* Ba2U3O11 (Cm, No. 8), temperature: 600: r2SCAN+U phonon thermal conductivity κ_ph in the direction where it is highest, from the Boltzmann equation with r2SCAN+U at 600 K 1.34 W/(m K), average lattice thermal conductivity of the isotopically pure crystal at 600 K (BTE, r2SCAN+U) 1.22 W/(m K), r2SCAN+U BTE 4ph share of heat-carrying phonon scattering at T = 600 K 21.0 %, phonon mean free path at 50% cumulative lattice thermal conductivity at 600 K (BTE, r2SCAN+U) 3.9 nm, κ_ph,a (600 K, r2SCAN+U BTE) 1.31 W/(m K), lattice contribution to the thermal conductivity along b at 600 K (Peierls–Boltzmann equation, r2SCAN with a Hubbard U correction) 1.17 W/(m K)